Task: estimate the rev-vdW-DF2 result for ZrMo2O8 (space group P-3m1) (remark: doubtful: two programs disagree under rev-vdW-DF2).
Answer: c11 102.2 GPa, c12 68.66 GPa and c44 7.40 GPa

Task: estimate the r2SCAN+D3(BJ)-ATM result for a (100)-oriented Ti₂Pd₂Ag surface (space group P4/mbm, No. 127) (11.1 Å film).
Answer: specific surface energy 2.2 J/m^2

Task: estimate the GGA-PBEsol result for a substitutional fluorine impurity at the oxygen site (FO) in cupric oxide (space group P4₂/mmc, No. 131) (12.5% F).
Answer: N(E) within ~0.4 eV of E_F 0.608 states/eV per atom

Task: estimate the r2SCAN meta-GGA result for ScIn₂Hf₄N₇ (space group C2/m, No. 12).
Answer: cell length a 14.08 Å, length of lattice vector b 3.216 Å and lattice constant c 7.936 Å

Task: estimate the r2SCAN meta-GGA result for Ag₂InSbSe₄ (space group Aem2, No. 39).
Answer: average electron effective mass 0.44 mₑ

Q: What does r2SCAN meta-GGA give for D022 NbPd3 (space group I4/mmm)?
A: The cell length a is 3.901 Å and the lattice constant c is 8.026 Å.
Experiment gives NbPd3 (I4/mmm) a = 3.895, c = 7.913 Å (D022).

Q: What does r2SCAN meta-GGA give for a neutral vacant sulfur site (VS) (site 5 of 6) in TiSn₃S₆Te₂ (space group P3m1, No. 156) (36-atom cell)?
A: The N(E) within ~0.4 eV of E_F is 0.262 states/eV per atom.

Q: What does rVV10 give for a two-dimensional structure of NbMoS₃Se (space group Cm, No. 8) (1 layer)?
A: The highest spin moment of any atom is 0.000 μB.